Calculated properties

At the r²SCAN+rVV10 level, H2 adsorbed on amorphous SiO2 with 4.1 OH per nm², carrying the product of O-H* + Mo(MeCp)(CO)2(NO) → O-Mo(CO)2(NO)* + MeCpH (1.45 nm² cell) (remark: not checked against measurements; one patch of a glass that a learned potential made; the slab has a lower form) shows a molecular adsorption energy (negative if bound) of -0.31 eV.
At the r²SCAN+rVV10 level, (cyclopentadienyl)tris(dimethylamido)hafnium adsorbed on a full inhibitor layer of octylphosphonic acid (bound by OctPO3H2 + OH* → PC8H17O3* + H* + H2O; 5.0 per nm²), less one molecule per cell, on amorphous HfO₂ with 6.7 OH/nm² (simulation cell cross-section 1.19 nm²) (remark: not checked against measurements; one patch of a glass that a learned potential made; the reference layer relaxed to a lower form) shows a molecular adsorption energy (negative if bound) of -0.77 eV.
At the optB88-vdW//r²SCAN+rVV10 level, tetrakis(dimethylamido)hafnium adsorbed on a full inhibitor layer of (dimethylamino)dimethyl(3,3,3-trifluoropropyl)silane (bound by SiMe2(C2H4CF3)(NMe2) → SiC6H13NF3* + CH3*; 1.3 per nm²) on clean tungsten (110) surface (simulation cell cross-section 1.48 nm²) (remark: not checked against measurements; the inhibitors move aside, over an unknown barrier) shows a molecular adsorption energy (negative if bound) of -1.38 eV.